Computed values

compound & space group & system & method & remark & result \\
\hline
FePSe & P2$_{1}$/c & neutral vacancy on the phosphorus sublattice, 48-site supercell & TM & - & net spin moment of the cell 5 μB; largest spin moment on one atom 1.912 μB \\
CaAl2SiO6 & Cc & Ni substituting for Al (6-fold site), 1 in 8 & DFT (PBEsol) & - & net spin moment of the cell 1 μB; largest spin moment on one atom 0.776 μB \\
Co$_{3}$C$_{2}$Se$_{2}$O$_{10}$ & C2/m & neutral vacancy on the cobalt sublattice (site 2 of 2), 34-site supercell & AM05 & doubtful: the moment doesn't fit the electron count, so bands are partly filled on this k-mesh & net spin moment of the cell 14.52 μB; largest spin moment on one atom 2.566 μB \\
francium thallium chloride (FrTl$_{2}$Cl$_{3}$) & I4/mmm & neutral vacancy on the chlorine sublattice (next to 1 Fr and 5 Tl), 30-site supercell & DFT (r2SCAN) & - & net spin moment of the cell 1 μB; largest spin moment on one atom 0.225 μB \\
Fe$_{2}$Pt intermetallic & Fd$\bar{3}$m & iridium substituting for platinum, 1 out of 8 & r²SCAN+rVV10 & doubtful & net spin moment of the cell 48.29 μB \\
Co4B6O13 & I-43m & Fe substituting for Co, 1 in 8 & DFT (r2SCAN) & not the ground state & net spin moment of the cell 25 μB; largest spin moment on one atom 3.493 μB \\
copper oxide (Cu$_{4}$O$_{3}$) & I4$_{1}$/amd & indium substituting for copper (4-fold site), 1 out of 16 & HISS & - & net spin moment of the cell 6 μB; largest spin moment on one atom 0.751 μB \\
CsKZnSn intermetallic & Amm2 & neutral vacancy on the cesium sublattice, 32-site supercell & DFT (r2SCAN) & - & net spin moment of the cell 0.999 μB; largest spin moment on one atom 0.075 μB \\